Simulation summary

compound & space group & case & theory & remark & substitution energy [eV] \\
\hline
tetragonal B₂GaIr₅Mg₂ & P4/mbm, no. 127 & gold replacing iridium (Au_Ir) (4-fold site), substituted fraction x = 1/20 & hybrid DFT (HSE06) & doubtful: it includes the strain energy of another functional's geometry & 1.90 \\
orthorhombic Co₃Mn₄Ru & Pmmm, no. 47 & zinc replacing cobalt (Zn_Co) (site 1 of 2), substituted fraction x = 1/12 & DFT (r2SCAN) & - & -0.03 \\